Calculated properties

Calculations on random substitution of aluminum by copper in Cu2Al3 [P-3m1] (Al-site fraction 10%, overall site fraction 6.0/100) with DFT (PBEsol) yield a shortest distance from Cu to the nearest Cu of 2.43 Å, a shortest distance from Cu to the nearest Al of 2.39 Å and a shortest distance from Al to the nearest Al of 2.71 Å.